Computed values

## Rh4PtGa5 (P4/mmm), (110) surface, 6.2 Å film
GAM results
electronic density of states near the Fermi level (within about 0.2 eV): 0.514 states/eV per atom

## Ir3Hf2Y2 (R-3m)
PBEsol results
electronic density of states near the Fermi level (within about 0.2 eV): 0.402 states/eV per atom
polycrystalline shear modulus in the Voigt-Reuss-Hill approximation: 60.39 GPa
Young's modulus (Voigt–Reuss–Hill average): 155.3 GPa
second-order elastic constant C11: 229.9 GPa
second-order elastic constant C12: 95.10 GPa
second-order elastic constant C13: 85.17 GPa

## GaAuMg2Sr (100) (I4mm), 4.4-Å-thick slab
LDA results
electronic density of states near the Fermi level (within about 0.2 eV): 0.649 states/eV per atom

## CaAu2AgAl2 (P-3m1)
TM results
electronic density of states near the Fermi level (within about 0.2 eV): 0.361 states/eV per atom

## hexagonal HfB2 (11-20), 6.3-Å-thick slab
r2SCAN results
electronic density of states near the Fermi level (within about 0.2 eV): 0.342 states/eV per atom

## RuB, thin film exposing the (11-20) face, t ≈ 7 Å, outermost Ru atoms replaced with Os
rev-vdW-DF2 results
electronic density of states near the Fermi level (within about 0.2 eV): 0.611 states/eV per atom

## HfPo (10-10) (P6_3/mmc), 9.6-Å-thick slab
HSE06 results
electronic density of states near the Fermi level (within about 0.2 eV): 0.524 states/eV per atom

## Zr2ZnIn (I4/mmm)
r2SCAN results
electronic density of states near the Fermi level (within about 0.2 eV): 0.713 states/eV per atom
average Fermi velocity: 4.289 10⁵ m/s

## Ni2Fe3Mn (110) (P4mm), 6.0-Å-thick slab
HSE06 results
electronic density of states near the Fermi level (within about 0.2 eV): 0.278 states/eV per atom
spin polarization near E_F: -27.17 %
maximum site-projected spin moment: 4.087 μ_B

## Ti5MoZn4 (P4/mmm)
HISS results
electronic density of states near the Fermi level (within about 0.2 eV): 0.473 states/eV per atom

## Ni2PdFe2Mn (110) (P4/mmm), 5.5-Å-thick slab
r2SCAN results
electronic density of states near the Fermi level (within about 0.2 eV): 0.627 states/eV per atom
spin polarization near E_F: -56.63 %
maximum site-projected spin moment: 4.139 μ_B

## TcRb2Br2I4 (001) (C2/m), 12.6-Å-thick slab
TASK results
electronic density of states near the Fermi level (within about 0.2 eV): 1.433 states/eV per atom

## CuZrGeAs (100) (P4/nmm), 9.2-Å-thick slab
r²SCAN+SOC results
electronic density of states near the Fermi level (within about 0.2 eV): 0.380 states/eV per atom

## FeIr5In4 (P4/mmm), (110) surface, 8.5 Å film
PBEsol results
electronic density of states near the Fermi level (within about 0.2 eV): 0.814 states/eV per atom
spin polarization near E_F: -5.10 %
maximum site-projected spin moment: 3.019 μ_B

## GaCrNbC (11-20) (P6_3mc), 7.5-Å-thick slab
HSE06 results
electronic density of states near the Fermi level (within about 0.2 eV): 0.257 states/eV per atom
spin polarization near E_F: 32.99 %
maximum site-projected spin moment: 2.475 μ_B

## PtIrSi (110) (F-43m), 6.0-Å-thick slab
vdW-DF results
remark: doubtful
electronic density of states near the Fermi level (within about 0.2 eV): 0.675 states/eV per atom

## Zr5Te4 (001) (I4/m), 7.6-Å-thick slab
LDA results
electronic density of states near the Fermi level (within about 0.2 eV): 1.037 states/eV per atom

## Zn8Rh (I4/mmm)
PBEsol results
electronic density of states near the Fermi level (within about 0.2 eV): 0.258 states/eV per atom

## AgPd8Fe2 (100) (C2/m), 6.6-Å-thick slab
PBEsol+SOC results
electronic density of states near the Fermi level (within about 0.2 eV): 0.768 states/eV per atom
maximum site-projected spin moment: 3.348 μ_B
largest orbital moment magnitude on any atom: 0.082 μ_B

## NiHf2P (P2_1/m)
r2SCAN results
electronic density of states near the Fermi level (within about 0.2 eV): 0.538 states/eV per atom

## Ga2Ni4La2Ca (010) (C2/m), 8.3-Å-thick slab
HSE06 results
electronic density of states near the Fermi level (within about 0.2 eV): 0.562 states/eV per atom

## HfY5N6 (010) (C2/m), 5.1-Å-thick slab
r²SCAN+D3(BJ)-ATM results
electronic density of states near the Fermi level (within about 0.2 eV): 0.239 states/eV per atom

## Ru3GeSi2 (P4/mmm), (110) surface, 4.2 Å film
PBEsol results
electronic density of states near the Fermi level (within about 0.2 eV): 0.847 states/eV per atom

## La2Sr (10-11) (P-3m1), 9.3-Å-thick slab
vdW-DF-C09 results
electronic density of states near the Fermi level (within about 0.2 eV): 1.560 states/eV per atom